Computed values

## Sc4Si3 (100) (#220)
r2SCAN meta-GGA results
γ_surf: 1.46 J/m2

## WMnFeAl (210) (#216), treated as non-magnetic
r2SCAN meta-GGA results
γ_surf: 3.69 J/m2